First-principles data

When RbIO3 (110) (Pmn21) (10.9 Å thick film) is calculated with DFT (r2SCAN), the surface energy γ is 0.3 J m-2.

We ran DFT (r2SCAN) on Zr2Si (I4/mmm) and found that its cell length a is 3.911 Å, its length of lattice vector c is 15.29 Å, its volumetric mass density is 5.978 g/cm3, its avg. NN distance rNN is 2.771 Å and its shortest interatomic distance is 2.766 Å. As measured, Zr2Si (Al2Cu type, I4/mcm) has a density of 6.04 g/cm³.

We ran r²SCAN+SOC on Ti substituting for Zr in HfZr2NbN4 (P4/mmm) (1 in 8) and found that its ΔE_sub is 0.2 eV.

When neutral Sn on the Ge site (site 1 of 2) in La8Ge5Sn (I-4) (relative to the pure elements, supercell of 28 atoms) is calculated with SevenNet-0 (machine-learned potential), the formation enthalpy is 0.2 eV.